{"compound": "rhombohedral ordered Cd0.25Zn0.75Se", "space_group": "No. 160", "method": "r2SCAN meta-GGA", "lowest zone-center optical phonon frequency (negative if imaginary) [cm-1]": 33.63, "average lattice thermal conductivity at room temperature [W/m·K]": 6.831, "lattice thermal conductivity perpendicular to the c axis at room temperature [W/m·K]": 7.737, "mean phonon thermal conductivity κph at room temperature, excluding phonon-isotope scattering [W/m·K]": 7.076}
{"compound": "tetragonal strontium titanium gallium nitride (Sr2TiGaN)", "space_group": "No. 123", "method": "HSE06 hybrid DFT", "computed band gap [eV]": 0.0}
{"compound": "tetragonal Al2Ga2B3As7", "space_group": "No. 119", "method": "r²SCAN0+SOC", "computed smallest direct gap [eV]": 2.058}
{"compound": "orthorhombic Sr2Ag2Al intermetallic", "space_group": "No. 71", "method": "HSE12s", "volume [A^3/atom]": 28}